Calculated properties

protonolysis channel of the gas-phase WBr5 + CH3CH(CH3)OH reaction leading to W(CH3CH(CH3)O)Br4 + HBr by ωB97X-D3(BJ) -> length of the newly formed W–O bond in the first product 1.78 Å, W-O Mayer BO (bond formed, product 1) 1.35, Hirshfeld charge q(W) in the first product 0.49 e, H–Br internuclear separation for the new bond in the second-listed product 1.42 Å, BO_Mayer(H–Br) of the new bond in product 2 0.99
protonolysis reaction WO2Cl2(g) + CH3CH2OH(g) → WO2(CH3CH2O)Cl(g) + HCl(g) by ωB97X-D3(BJ) -> length of the newly formed W–O bond in the first product 1.85 Å, W-O Mayer BO (bond formed, product 1) 1.10, Hirshfeld charge q(W) in the first product 0.82 e, H–Cl internuclear separation for the new bond in the second-listed product 1.28 Å, BO_Mayer(H–Cl) of the new bond in product 2 0.99